Relaxed structures from a DFT study of interstitial B at the metastable form of the coincidence interface of C54 TiSi2(001) with N-terminated TiN(111)

They can include metastable forms and reference structures, such as a clean host or a free molecule. Learned potentials proposed many of the starting structures, and made any amorphous part.

A slab (N76Si80Ti97), relaxed in r2SCAN with the first 59 atoms held:
253
Lattice="11.873 4.1324 0 2.3153 12.3972 0 0 0 33.23" pbc="T T F"
Ti 6.681 12.847 12.448
Ti 1.513 0.639 12.522
Ti 5.979 2.877 12.541
Ti 7.616 5.262 12.514
Ti 4.733 5.464 12.549
Ti 12.098 7.407 12.549
Ti 9.21 7.651 12.517
Ti 6.356 7.856 12.505
Ti 3.435 8.077 12.505
Ti 7.928 10.238 12.548
Ti 5.11 10.427 12.481
Ti 3.102 3.053 12.57
Ti 10.534 5.026 12.566
Ti 1.791 5.681 12.616
Ti 10.799 10.035 12.579
Ti 2.23 10.663 12.608
Ti 12.423 12.433 12.615
Ti 9.538 12.677 12.582
Ti 11.206 15.053 12.567
N 4.486 2.087 13.59
N 1.609 2.26 13.645
N 10.602 6.675 13.614
N 7.726 6.929 13.596
N 1.984 7.333 13.628
N 6.113 4.529 13.705
N 6.452 9.472 13.668
N 5.291 12.108 13.702
N 9.004 4.4 13.827
N 9.258 9.31 13.815
N 3.703 9.65 13.781
N 10.833 11.763 13.75
N 7.948 11.984 13.769
N 2.391 12.278 13.806
N 9.711 14.342 13.759
N 12.093 9.033 13.856
N 12.606 14.183 13.867
N 3.217 4.712 14.22
N 4.814 7.095 14.188
Si 4.128 8.533 15.147
Ti 4.155 11.219 15.131
Si 6.618 12.36 15.052
Ti 9.077 11.016 15.167
Si 8.97 5.514 15.3
Ti 6.744 7.011 15.324
Ti 11.276 15.274 15.314
Si 1.839 1.852 15.378
Ti 4.311 2.91 15.352
Si 6.627 4.293 15.409
Si 4.253 5.746 15.351
Ti 11.431 7.12 15.373
Si 9.136 8.355 15.383
Si 6.536 9.832 15.397
Si 11.361 12.067 15.446
Si 13.204 13.62 15.448
Si 9.004 14.188 15.393
Si 11.645 4.557 15.455
Ti 1.834 7.019 15.526
Si 11.561 9.672 15.485
Si 1.997 4.238 15.583
N 4.492 2.131 6.512
N 1.606 2.35 6.52
N 8.991 4.295 6.523
N 6.107 4.516 6.523
N 3.222 4.738 6.53
N 10.604 6.695 6.522
N 7.722 6.906 6.512
N 4.834 7.121 6.518
N 1.954 7.342 6.543
N 12.217 9.093 6.538
N 9.342 9.304 6.518
N 6.456 9.517 6.503
N 3.566 9.732 6.517
N 10.96 11.694 6.539
N 8.079 11.915 6.509
N 5.188 12.133 6.5
N 2.307 12.348 6.519
N 12.568 14.083 6.536
N 9.697 14.304 6.526
Ti 2.987 1.401 7.331
Ti 11.981 5.747 7.349
Ti 9.1 5.964 7.343
Ti 6.218 6.186 7.342
Ti 7.836 8.576 7.332
Ti 4.951 8.792 7.333
Ti 9.45 10.969 7.347
Ti 6.569 11.188 7.317
Ti 3.688 11.401 7.332
Ti 8.185 13.583 7.337
Ti 7.484 3.576 7.351
Ti 4.6 3.795 7.351
Ti 1.721 4.011 7.361
Ti 3.334 6.402 7.363
Ti 10.717 8.356 7.354
Ti 2.071 9.008 7.37
Ti 12.33 10.752 7.383
Ti 11.067 13.358 7.368
Ti 12.682 15.75 7.355
N 1.493 0.676 8.874
N 5.998 2.849 8.876
N 3.106 3.077 8.881
N 10.495 5.024 8.886
N 7.62 5.236 8.879
N 4.72 5.457 8.894
N 1.838 5.677 8.906
N 12.101 7.426 8.886
N 9.222 7.636 8.881
N 6.335 7.842 8.867
N 3.453 8.063 8.886
N 10.834 10.031 8.911
N 7.962 10.245 8.867
N 5.07 10.464 8.858
N 2.19 10.673 8.89
N 12.447 12.419 8.912
N 9.579 12.639 8.891
N 6.693 12.863 8.865
N 11.2 15.027 8.9
Ti 4.495 2.157 10.019
Ti 1.605 2.348 10.043
Ti 9 4.295 10.035
Ti 10.61 6.686 10.038
Ti 7.711 6.893 10.024
Ti 4.83 7.116 10.023
Ti 9.339 9.3 10.03
Ti 6.451 9.513 10.016
Ti 3.571 9.724 10.036
Ti 8.079 11.912 10.008
Ti 5.183 12.124 9.986
Ti 9.697 14.315 10.037
Ti 6.108 4.52 10.07
Ti 3.227 4.74 10.069
Ti 1.956 7.326 10.096
Ti 12.222 9.089 10.064
Ti 10.96 11.697 10.091
Ti 2.311 12.333 10.059
Ti 12.584 14.076 10.069
N 6.578 11.177 11.229
N 2.993 1.411 11.26
N 7.504 3.576 11.299
N 4.599 3.806 11.309
N 1.728 4.014 11.321
N 12.001 5.738 11.29
N 9.12 5.966 11.294
N 6.207 6.178 11.291
N 3.331 6.391 11.328
N 10.719 8.375 11.299
N 7.827 8.576 11.268
N 4.96 8.772 11.256
N 2.068 9.005 11.328
N 9.433 10.984 11.322
N 3.706 11.385 11.295
N 11.063 13.375 11.332
N 8.192 13.595 11.264
N 12.706 15.745 11.328
N 12.322 10.753 11.354
Ti 3.027 9.069 17.392
Ti 7.817 9.076 17.423
Si 7.782 11.812 17.416
Ti 5.473 13.248 17.375
Ti 10.164 13.197 17.434
Si 7.786 3.534 17.543
Ti 10.213 4.947 17.467
Ti 5.459 4.991 17.477
Si 7.911 6.367 17.541
Si 5.429 7.72 17.487
Si 10.206 10.439 17.532
Si 5.451 10.576 17.472
Si 2.997 11.778 17.479
Si 12.574 14.668 17.536
Si 5.504 2.243 17.576
Si 0.784 2.263 17.618
Si 3.119 3.592 17.593
Si 3.147 6.337 17.565
Si 10.187 7.66 17.575
Ti 12.628 9.09 17.648
Si 12.513 11.778 17.699
Si 3.116 2.189 19.635
Si 10.265 6.328 19.648
Si 5.503 6.371 19.627
Si 3.023 7.734 19.633
Si 7.816 7.707 19.603
Ti 5.432 9.117 19.595
Si 3.123 10.473 19.636
Si 7.861 10.49 19.575
Si 5.39 11.845 19.596
Si 10.152 11.822 19.646
Ti 7.808 13.205 19.643
Si 10.225 14.589 19.646
Ti 0.728 0.787 19.661
Si 0.697 3.54 19.732
Si 5.428 3.572 19.652
Si 10.172 3.577 19.672
Ti 7.85 4.94 19.662
Ti 3.099 4.976 19.703
Ti 10.216 9.085 19.681
Ti 12.554 13.254 19.707
Si 12.594 10.488 19.751
Si 6.607 5.607 21.748
Ti 4.258 7.039 21.744
Ti 9.025 7.032 21.735
Si 6.689 8.416 21.694
Ti 6.633 11.144 21.724
Si 4.253 1.544 21.763
Ti 1.929 2.867 21.825
Ti 6.666 2.892 21.758
Si 4.308 4.265 21.84
Si 9.064 4.253 21.822
Si 11.399 5.615 21.799
Si 1.878 5.697 21.82
Si 11.407 8.455 21.839
Si 4.241 9.748 21.812
Si 8.953 9.767 21.785
Ti 11.341 11.157 21.838
Si 4.313 12.512 21.796
Si 9.036 12.549 21.807
Ti 13.757 15.303 21.776
Si 1.922 8.439 21.854
Si 11.311 13.897 21.888
Si 9.107 5.726 23.849
Ti 6.654 6.999 23.849
Si 6.684 12.567 23.802
Si 6.656 4.236 23.936
Si 11.515 4.334 23.941
Si 1.764 4.378 23.864
Si 4.341 5.727 23.856
Ti 11.421 7.058 23.899
Si 4.477 8.356 23.933
Si 8.834 8.412 23.871
Si 6.626 9.661 23.898
Si 8.8 13.941 23.933
Si 13.644 14.042 23.92
Si 1.919 1.361 23.995
Ti 1.959 7.064 24.044
Si 11.512 9.751 24.041
Ti 4.331 11.133 24.022
Ti 8.96 11.106 24.014
Si 11.542 12.423 23.988
Ti 4.237 2.944 24.074
Ti 11.377 15.325 24.105
Si 3.15 9.161 25.641
Si 6.635 11.091 25.736
Si 9.995 12.867 25.677
Si 2.951 5.187 25.797
Si 10.223 8.565 25.762
Si 1.844 2.943 25.898
Si 8.05 4.847 25.914
Ti 10.514 5.529 25.918
Ti 5.582 5.364 25.956
Si 8.11 7.184 26
Ti 5.849 13.428 25.985
Ti 12.49 13.438 26.073
Ti 6.714 2.779 26.196
Si 4.29 3.324 26.768
Si 9.42 3.286 26.833

A slab (BN76Si80Ti97, net moment 1.4 μB), relaxed in r2SCAN with the first 59 atoms held:
254
Lattice="11.873 4.1324 0 2.3153 12.3972 0 0 0 33.23" pbc="T T F"
Ti 6.681 12.847 12.448
Ti 1.513 0.639 12.522
Ti 5.979 2.877 12.541
Ti 7.616 5.262 12.514
Ti 4.733 5.464 12.549
Ti 12.098 7.407 12.549
Ti 9.21 7.651 12.517
Ti 6.356 7.856 12.505
Ti 3.435 8.077 12.505
Ti 7.928 10.238 12.548
Ti 5.11 10.427 12.481
Ti 3.102 3.053 12.57
Ti 10.534 5.026 12.566
Ti 1.791 5.681 12.616
Ti 10.799 10.035 12.579
Ti 2.23 10.663 12.608
Ti 12.423 12.433 12.615
Ti 9.538 12.677 12.582
Ti 11.206 15.053 12.567
N 4.486 2.087 13.59
N 1.609 2.26 13.645
N 10.602 6.675 13.614
N 7.726 6.929 13.596
N 1.984 7.333 13.628
N 6.113 4.529 13.705
N 6.452 9.472 13.668
N 5.291 12.108 13.702
N 9.004 4.4 13.827
N 9.258 9.31 13.815
N 3.703 9.65 13.781
N 10.833 11.763 13.75
N 7.948 11.984 13.769
N 2.391 12.278 13.806
N 9.711 14.342 13.759
N 12.093 9.033 13.856
N 12.606 14.183 13.867
N 3.217 4.712 14.22
N 4.814 7.095 14.188
Si 4.128 8.533 15.147
Ti 4.155 11.219 15.131
Si 6.618 12.36 15.052
Ti 9.077 11.016 15.167
Si 8.97 5.514 15.3
Ti 6.744 7.011 15.324
Ti 11.276 15.274 15.314
Si 1.839 1.852 15.378
Ti 4.311 2.91 15.352
Si 6.627 4.293 15.409
Si 4.253 5.746 15.351
Ti 11.431 7.12 15.373
Si 9.136 8.355 15.383
Si 6.536 9.832 15.397
Si 11.361 12.067 15.446
Si 13.204 13.62 15.448
Si 9.004 14.188 15.393
Si 11.645 4.557 15.455
Ti 1.834 7.019 15.526
Si 11.561 9.672 15.485
Si 1.997 4.238 15.583
B 6.571 11.186 5.976
N 6.47 9.769 6.421
N 7.849 11.804 6.427
N 5.397 11.986 6.421
N 4.492 2.127 6.495
N 1.638 2.319 6.507
N 8.992 4.294 6.522
N 6.105 4.527 6.525
N 3.23 4.744 6.531
N 10.616 6.689 6.524
N 7.72 6.946 6.497
N 4.844 7.163 6.504
N 1.943 7.344 6.543
N 12.219 9.082 6.539
N 9.339 9.305 6.5
N 3.566 9.733 6.499
N 10.918 11.681 6.524
N 2.344 12.328 6.505
N 12.558 14.074 6.538
N 9.662 14.281 6.511
Ti 3.008 1.379 7.298
Ti 9.1 5.968 7.342
Ti 6.22 6.202 7.345
Ti 7.832 8.603 7.296
Ti 4.956 8.82 7.299
Ti 9.421 10.96 7.311
Ti 3.713 11.386 7.3
Ti 8.163 13.568 7.303
Ti 7.479 3.573 7.351
Ti 4.603 3.807 7.369
Ti 1.732 4.003 7.363
Ti 11.995 5.735 7.355
Ti 3.333 6.416 7.364
Ti 10.726 8.344 7.372
Ti 2.056 9.003 7.388
Ti 12.317 10.744 7.384
Ti 11.051 13.351 7.373
Ti 12.687 15.746 7.355
Ti 6.574 11.19 8.01
N 1.51 0.664 8.842
N 5.997 2.842 8.849
N 6.335 7.865 8.835
N 3.106 3.071 8.855
N 10.497 5.024 8.861
N 7.617 5.239 8.854
N 4.723 5.458 8.868
N 1.839 5.676 8.883
N 12.1 7.423 8.859
N 9.216 7.638 8.854
N 3.457 8.063 8.86
N 10.83 10.034 8.884
N 7.989 10.223 8.89
N 5.035 10.446 8.885
N 2.193 10.676 8.864
N 12.445 12.421 8.885
N 9.559 12.63 8.859
N 6.693 12.896 8.893
N 11.198 15.025 8.874
Ti 4.497 2.139 10.02
Ti 1.599 2.359 10.04
Ti 9.001 4.295 10.041
Ti 10.6 6.692 10.035
Ti 7.712 6.885 10.015
Ti 4.828 7.105 10.018
Ti 9.334 9.313 10.035
Ti 3.582 9.734 10.038
Ti 9.704 14.323 10.03
Ti 14.174 16.469 10.049
Ti 6.109 4.516 10.069
Ti 3.224 4.736 10.068
Ti 1.96 7.326 10.091
Ti 12.223 9.088 10.066
Ti 6.446 9.465 10.117
Ti 10.97 11.699 10.085
Ti 8.136 11.933 10.118
Ti 5.129 12.16 10.101
Ti 12.585 14.081 10.069
N 2.988 1.432 11.279
N 7.506 3.575 11.294
N 4.599 3.814 11.312
N 1.724 4.016 11.313
N 11.997 5.74 11.282
N 9.119 5.967 11.288
N 6.207 6.175 11.283
N 3.333 6.388 11.321
N 10.725 8.37 11.299
N 7.838 8.562 11.284
N 4.942 8.758 11.277
N 2.063 8.999 11.33
N 12.327 10.756 11.347
N 9.451 10.974 11.344
N 6.578 11.174 11.264
N 3.683 11.378 11.319
N 11.068 13.377 11.325
N 8.2 13.615 11.283
N 12.704 15.747 11.321
Ti 3.023 9.059 17.382
Ti 7.814 9.075 17.434
Si 7.787 11.818 17.414
Ti 10.166 13.202 17.437
Ti 5.475 13.252 17.372
Ti 5.463 4.987 17.495
Ti 10.212 4.957 17.458
Si 5.425 7.711 17.493
Si 10.203 10.435 17.532
Si 5.449 10.572 17.468
Si 3.003 11.777 17.455
Si 12.567 14.672 17.521
Si 5.505 2.248 17.585
Si 0.79 2.28 17.609
Si 7.786 3.539 17.55
Si 3.118 3.59 17.602
Si 3.146 6.326 17.568
Si 7.91 6.378 17.555
Si 10.186 7.669 17.575
Ti 12.629 9.091 17.647
Si 12.509 11.764 17.693
Ti 0.722 0.795 19.622
Si 3.135 2.185 19.648
Si 10.154 3.592 19.63
Si 10.237 6.337 19.645
Si 3.044 7.727 19.627
Si 7.807 7.708 19.638
Ti 5.451 9.112 19.599
Si 3.117 10.462 19.577
Si 7.849 10.497 19.578
Si 10.154 11.819 19.627
Si 5.391 11.855 19.575
Ti 7.794 13.206 19.65
Si 0.7 3.547 19.732
Si 5.447 3.555 19.692
Ti 3.111 4.966 19.719
Ti 7.832 4.954 19.677
Si 5.514 6.378 19.652
Ti 10.211 9.084 19.69
Ti 12.555 13.246 19.68
Si 10.201 14.597 19.663
Si 12.612 10.481 19.754
Si 4.218 9.766 21.722
Ti 6.602 11.153 21.716
Si 4.272 12.544 21.737
Ti 13.749 15.283 21.677
Si 4.263 1.497 21.83
Ti 1.927 2.878 21.82
Ti 6.695 2.909 21.845
Si 9.089 4.286 21.777
Si 1.875 5.649 21.838
Si 6.59 5.611 21.831
Si 11.399 5.679 21.751
Ti 4.242 7.007 21.767
Ti 9.037 7.045 21.773
Si 1.908 8.395 21.82
Si 6.666 8.431 21.765
Si 8.955 9.793 21.772
Ti 11.355 11.163 21.827
Si 9.036 12.544 21.78
Si 11.329 13.862 21.836
Si 4.321 4.248 21.877
Si 11.399 8.455 21.86
Si 11.437 4.245 23.728
Si 4.412 8.394 23.821
Si 13.658 14.01 23.818
Si 1.739 4.316 23.898
Si 9.094 5.605 23.933
Si 4.372 5.664 23.899
Ti 6.691 7.037 23.94
Si 8.814 8.509 23.88
Ti 4.225 11.155 23.888
Si 6.591 12.441 23.89
Si 8.697 13.767 23.891
Ti 11.379 15.288 23.936
Si 1.787 1.365 23.979
Ti 1.978 7.038 24.026
Ti 11.332 7.09 23.977
Si 6.625 9.781 23.95
Si 11.573 9.79 23.995
Ti 8.997 11.135 23.953
Si 11.599 12.452 24.013
Ti 4.139 2.895 24.096
Si 6.886 4.475 24.112
Si 3.225 9.297 25.689
Si 10.063 9.31 25.716
Si 10.034 12.883 25.669
Si 2.909 5.067 25.823
Si 1.557 2.771 25.945
Ti 10.941 5.188 25.885
Si 9.18 7.058 25.895
Ti 6.612 2.774 25.97
Si 5.592 10.525 26.015
Ti 5.574 13.201 25.998
Ti 12.412 13.954 25.998
Ti 5.499 5.232 26.092
Si 5.389 7.973 26.054
Si 8.778 3.965 26.359
Si 4.176 3.117 26.733

A slab (BN76Si80Ti97, net moment 1.4 μB), relaxed in r2SCAN with the first 59 atoms held:
254
Lattice="11.873 4.1324 0 2.3153 12.3972 0 0 0 33.23" pbc="T T F"
Ti 6.681 12.847 12.448
Ti 1.513 0.639 12.522
Ti 5.979 2.877 12.541
Ti 7.616 5.262 12.514
Ti 4.733 5.464 12.549
Ti 12.098 7.407 12.549
Ti 9.21 7.651 12.517
Ti 6.356 7.856 12.505
Ti 3.435 8.077 12.505
Ti 7.928 10.238 12.548
Ti 5.11 10.427 12.481
Ti 3.102 3.053 12.57
Ti 10.534 5.026 12.566
Ti 1.791 5.681 12.616
Ti 10.799 10.035 12.579
Ti 2.23 10.663 12.608
Ti 12.423 12.433 12.615
Ti 9.538 12.677 12.582
Ti 11.206 15.053 12.567
N 4.486 2.087 13.59
N 1.609 2.26 13.645
N 10.602 6.675 13.614
N 7.726 6.929 13.596
N 1.984 7.333 13.628
N 6.113 4.529 13.705
N 6.452 9.472 13.668
N 5.291 12.108 13.702
N 9.004 4.4 13.827
N 9.258 9.31 13.815
N 3.703 9.65 13.781
N 10.833 11.763 13.75
N 7.948 11.984 13.769
N 2.391 12.278 13.806
N 9.711 14.342 13.759
N 12.093 9.033 13.856
N 12.606 14.183 13.867
N 3.217 4.712 14.22
N 4.814 7.095 14.188
Si 4.128 8.533 15.147
Ti 4.155 11.219 15.131
Si 6.618 12.36 15.052
Ti 9.077 11.016 15.167
Si 8.97 5.514 15.3
Ti 6.744 7.011 15.324
Ti 11.276 15.274 15.314
Si 1.839 1.852 15.378
Ti 4.311 2.91 15.352
Si 6.627 4.293 15.409
Si 4.253 5.746 15.351
Ti 11.431 7.12 15.373
Si 9.136 8.355 15.383
Si 6.536 9.832 15.397
Si 11.361 12.067 15.446
Si 13.204 13.62 15.448
Si 9.004 14.188 15.393
Si 11.645 4.557 15.455
Ti 1.834 7.019 15.526
Si 11.561 9.672 15.485
Si 1.997 4.238 15.583
B 12.1 7.428 6.144
N 4.459 2.142 6.492
N 1.421 2.482 6.455
N 9.016 4.323 6.503
N 6.12 4.519 6.515
N 10.802 6.796 6.462
N 7.761 6.913 6.496
N 4.851 7.118 6.516
N 1.94 7.31 6.519
N 12.203 8.867 6.469
N 6.456 9.534 6.504
N 3.556 9.725 6.516
N 10.968 11.663 6.516
N 8.072 11.926 6.504
N 5.167 12.166 6.483
N 12.565 14.073 6.527
N 9.697 14.306 6.531
N 3.21 4.731 6.592
N 9.358 9.299 6.583
N 14.179 16.5 6.581
Ti 2.941 1.438 7.25
Ti 9.15 5.988 7.269
Ti 6.246 6.188 7.347
Ti 4.952 8.794 7.34
Ti 12.326 10.702 7.3
Ti 6.557 11.213 7.325
Ti 8.172 13.598 7.34
Ti 7.502 3.584 7.355
Ti 4.638 3.8 7.375
Ti 3.363 6.427 7.385
Ti 7.805 8.59 7.362
Ti 2.059 8.988 7.374
Ti 9.43 11.002 7.374
Ti 3.694 11.369 7.359
Ti 11.063 13.342 7.369
Ti 12.667 15.718 7.38
Ti 1.839 4.072 7.606
Ti 11.973 5.62 7.587
Ti 10.613 8.436 7.593
N 5.996 2.857 8.847
N 7.644 5.25 8.838
N 6.346 7.848 8.844
N 5.06 10.473 8.835
N 6.671 12.88 8.827
N 1.495 0.689 8.852
N 3.1 3.071 8.86
N 10.492 5.033 8.866
N 4.736 5.462 8.882
N 1.83 5.674 8.882
N 9.229 7.63 8.865
N 3.453 8.052 8.86
N 10.842 10.026 8.887
N 7.951 10.257 8.858
N 2.186 10.66 8.875
N 12.445 12.393 8.867
N 9.575 12.634 8.862
N 11.205 15.026 8.87
N 12.102 7.429 8.967
Ti 4.491 2.165 10.022
Ti 9.012 4.295 10.04
Ti 7.724 6.896 10.026
Ti 4.841 7.118 10.031
Ti 6.445 9.524 10.023
Ti 3.566 9.721 10.045
Ti 8.063 11.925 10.006
Ti 5.169 12.134 9.993
Ti 9.7 14.317 10.048
Ti 1.603 2.356 10.105
Ti 6.125 4.526 10.061
Ti 3.251 4.752 10.115
Ti 10.612 6.69 10.096
Ti 1.957 7.314 10.09
Ti 12.22 9.086 10.126
Ti 9.315 9.325 10.089
Ti 10.951 11.688 10.088
Ti 2.31 12.305 10.103
Ti 12.579 14.057 10.062
N 6.574 11.179 11.226
N 2.998 1.41 11.267
N 7.507 3.574 11.293
N 4.613 3.808 11.313
N 1.735 4.019 11.339
N 11.999 5.731 11.308
N 9.116 5.963 11.302
N 6.211 6.178 11.288
N 3.335 6.399 11.334
N 10.713 8.381 11.317
N 7.816 8.578 11.272
N 4.96 8.771 11.254
N 2.068 8.999 11.324
N 9.426 10.995 11.325
N 3.709 11.378 11.3
N 11.062 13.374 11.325
N 8.193 13.598 11.257
N 12.701 15.732 11.33
N 12.323 10.761 11.359
Ti 3.024 9.06 17.382
Ti 7.815 9.076 17.434
Si 7.788 11.818 17.413
Ti 10.167 13.203 17.436
Ti 5.475 13.253 17.372
Ti 5.463 4.987 17.495
Ti 10.212 4.958 17.458
Si 5.426 7.711 17.492
Si 10.204 10.435 17.532
Si 5.45 10.574 17.468
Si 3.002 11.778 17.456
Si 12.567 14.672 17.521
Si 5.505 2.248 17.585
Si 0.789 2.28 17.61
Si 7.787 3.54 17.55
Si 3.118 3.59 17.601
Si 3.147 6.326 17.568
Si 7.91 6.378 17.554
Si 10.187 7.669 17.575
Ti 12.629 9.091 17.646
Si 12.51 11.764 17.693
Ti 0.722 0.796 19.623
Si 3.136 2.185 19.648
Si 10.154 3.593 19.63
Si 10.238 6.337 19.645
Si 3.044 7.727 19.627
Si 7.808 7.708 19.637
Ti 5.451 9.112 19.598
Si 3.117 10.463 19.577
Si 7.849 10.497 19.578
Si 10.155 11.819 19.626
Si 5.39 11.856 19.574
Ti 7.794 13.206 19.649
Si 0.7 3.548 19.732
Si 5.447 3.555 19.692
Ti 3.111 4.966 19.718
Ti 7.833 4.955 19.676
Si 5.514 6.378 19.652
Ti 10.212 9.085 19.689
Ti 12.556 13.246 19.681
Si 10.201 14.598 19.662
Si 12.612 10.482 19.754
Si 4.218 9.767 21.721
Ti 6.602 11.153 21.715
Si 4.273 12.544 21.738
Ti 13.749 15.283 21.677
Si 4.264 1.498 21.83
Ti 1.927 2.878 21.82
Ti 6.695 2.91 21.845
Si 9.089 4.287 21.778
Si 1.876 5.65 21.838
Si 6.591 5.611 21.831
Si 11.4 5.68 21.751
Ti 4.243 7.008 21.767
Ti 9.037 7.046 21.773
Si 1.908 8.396 21.82
Si 6.666 8.432 21.764
Si 8.955 9.793 21.771
Ti 11.355 11.164 21.827
Si 9.036 12.545 21.78
Si 11.329 13.862 21.836
Si 4.322 4.249 21.877
Si 11.399 8.455 21.859
Si 11.437 4.247 23.727
Si 4.413 8.395 23.821
Si 13.658 14.011 23.818
Si 1.74 4.316 23.897
Si 9.094 5.606 23.934
Si 4.372 5.665 23.899
Ti 6.692 7.038 23.939
Si 8.815 8.51 23.879
Si 6.626 9.781 23.949
Ti 4.225 11.156 23.888
Si 6.591 12.441 23.889
Si 8.697 13.768 23.892
Ti 11.379 15.289 23.937
Si 1.788 1.365 23.98
Ti 1.979 7.038 24.026
Ti 11.332 7.09 23.976
Si 11.572 9.79 23.995
Ti 8.997 11.136 23.952
Si 11.598 12.451 24.013
Ti 4.14 2.897 24.096
Si 6.885 4.476 24.113
Si 3.224 9.297 25.689
Si 10.062 9.313 25.716
Si 10.034 12.882 25.668
Si 2.909 5.067 25.824
Si 1.56 2.772 25.946
Ti 10.938 5.188 25.885
Si 9.181 7.061 25.895
Ti 6.614 2.774 25.972
Si 5.594 10.526 26.014
Ti 5.576 13.202 25.998
Ti 12.411 13.953 25.998
Ti 5.498 5.234 26.093
Si 5.388 7.973 26.054
Si 8.778 3.963 26.36
Si 4.178 3.118 26.733
